rev-vdW-DF2 run on surface decomposition of MoOCl2* to MoCl2* + O* on the Si termination of tetragonal-phase MoSi2(112) finished: Mo-O distance in the transition state (breaking bond) = 2.26 Å, magnitude of the transition state's imaginary frequency (rigid slab) = 97 cm-1, net Bader charge on the adsorbate in the transition state = -2.15 e, zero-point correction to the forward barrier = -0.02 eV
rev-vdW-DF2 run on decomposition of surface-bound MoOCl4 to surface-bound MoCl4 and O on Mo(110) already carrying 10.7 O adatoms per nm², periodic surface cell of 1.12 square nanometres (remark: the layer has a lower arrangement that the search missed; the barrier may be far too high, as the path may not begin at the reactant's lowest pose; the layer rearranges into a higher form than its reference, and a lower one may exist) finished: Mo-O distance in the transition state (breaking bond) = 2.43 Å, magnitude of the transition state's imaginary frequency (rigid slab) = 31 cm-1, net Bader charge on the adsorbate in the transition state = -1.42 e, zero-point correction to the forward barrier = -0.01 eV